Calculated properties

W3Re2 [R-3m] by DFT-r2SCAN -> elastic constant C33 600.1 GPa, elastic constant C44 164.2 GPa, Drude plasma energy (mean over directions) 7.877 eV, Drude plasma energy (in the basal plane) 8.030 eV, Drude plasma energy (along c) 7.562 eV, resistivity times mean free path, ρλ (mean over directions) 6.319 10⁻¹⁶ Ω m²
TiW3Al2C2 [P3m1] by DFT-r2SCAN -> elastic constant C33 349.5 GPa, elastic constant C44 153.8 GPa, Poisson's ratio (Hill average) 0.249, longitudinal speed of sound in a polycrystal 5.889 km/s, transverse speed of sound in a polycrystal 3.402 km/s, elastic Debye temperature 475.4 K
MgCdS2 [P3m1] by DFT-PBEsol -> elastic constant C33 88.99 GPa, elastic constant C44 15.24 GPa, Poisson's ratio (Hill average) 0.369, longitudinal speed of sound in a polycrystal 4.836 km/s, transverse speed of sound in a polycrystal 2.206 km/s, elastic Debye temperature 257.9 K
WMoCuAl5 [P4/mmm] by DFT-PBEsol -> elastic constant C33 318.3 GPa, elastic constant C44 111.4 GPa, Poisson's ratio (Hill average) 0.222, longitudinal speed of sound in a polycrystal 6.656 km/s, transverse speed of sound in a polycrystal 3.980 km/s, elastic Debye temperature 539.0 K